Computed values

At the DFT (r2SCAN) level, the (100) ScGeO surface (#129) (d_slab = 9.2 Å) shows a surface energy of 1.1 J/m².